Calculated properties

Compound	Space group	Case	Theory	Result	measured
ordered Ga0.75Al0.25N	P3m1	[0001] axis strained uniaxially by -1.5%	rev-vdW-DF2	calculated E_g 2.21 eV	Ga0.75Al0.25N (alloy): optical gap 4.2 eV (film, nanostructure, 10 K, approximate absorption edge, waveguide layer in GaN quantum dot heterostructure, photoluminescence excitation)
ScRuBi2O6	R3	-	WC	net magnetic moment μ 0.10 Bohr magnetons per atom	-